{"compound": "Ba2ZrTiO6", "space_group": "P4/mmm", "system": "-0.5% biaxial strain in the (110) plane", "method": "DFT (PBE)", "remark": "doubtful", "harmonic mean of the directional hole effective masses [m₀]": 1.353}
{"compound": "orthorhombic KAlSTe", "space_group": "Pmm2, No. 25", "method": "r2SCAN meta-GGA", "mean atomic volume [Å^3/atom]": 32}